r2SCAN gives indium in place of an palladium atom in amorphous Pd80Si20 (site average) (remark: this method missed its lab check; a learned potential made the glass; some hops end in hardly any well; only 2 sites gave a value; sites were chosen for an easy hop of the host's atom) an activation energy of the vacancy hop relative to that of Pd itself (difference in barriers minus vacancy binding) of -0.37 eV.
PBEsol on r2SCAN geometries predicts that tantalum in place of an palladium atom in amorphous Pd80Si20 (site average) (remark: the same calculation in r2SCAN missed its lab check; a learned potential made the glass; some hops differ from the host atom's; sites were chosen for an easy hop of the host's atom) has an activation energy of the vacancy hop relative to that of Pd itself (difference in barriers minus vacancy binding) of 0.44 eV.